PBE0-D3(BJ)/SMD//B3LYP-D4 gives the reaction of H2O2 with Ge(OH)(GeH3)(SiH3)2 in water to give H2O and Ge(OH)(SiH3)2(OGeH3) (undissociated molecules at 1 mol/L in pure water, no explicit solvent) (remark: checked against only a few measurements) a Gibbs energy of reaction at 25 °C of -342.3 kJ/mol. HSE06-D3(BJ)//r2SCAN+rVV10 gives the etch step Cl(g) → Cl (on the site's own Si), with the surface's Si-Si (the named bond) parted (the first reaction of Cl• near the Si-Si back bond of (*Si)2SiCl2; once the site has reacted with 1 HCl) on H-terminated Si(111) with one H per top-layer Si atom (1.15 nm² cell) (remark: this method missed its lab check on barriers; a barrierless path may exist; another bond may react more easily; its electronic state is in doubt; semilocal DFT tends to lower or remove radicals' barriers; the etchant has already bound at the start; the path was followed in a higher electronic state; the saddle covers only part of the step; the saddle may be that of another motion) a reverse barrier of 0.87 eV. r2SCAN + T-matrix and Boltzmann transport gives interstitial Fe in c-indium oxide (charge +3, 5 unpaired electrons, no free-carrier scattering, 1e20 defects/cm³) (remark: this method missed its lab check on dopants that give free carriers; the defect's scattering is probably a little low; leaves out scattering by the defect's spin or reorientation) a mean phonon-defect scattering rate (0.5 THz) of 0.77 ns⁻¹, a mean phonon-defect scattering rate (1 THz) of 47 ns⁻¹, a mean phonon-defect scattering rate (1.5 THz) of 210 ns⁻¹, a mean phonon-defect scattering rate (2 THz) of 92 ns⁻¹, a mean phonon-defect scattering rate (3 THz) of 160 ns⁻¹ and a mean phonon-defect scattering rate (4 THz) of 150 ns⁻¹. r2SCAN+rVV10 predicts that polar orthorhombic (Pca21) ZrO2 with Be on 3.12% of the cation sites and compensating vacancies on 1.56% of the O sites ((001) film at -2% biaxial strain, one quasi-random Zr31BeO63 cell, single domain, axis 1 the long one and 3 along the polarization as counted from fluorite) has a clamped-ion elastic constant C33 of 442 GPa.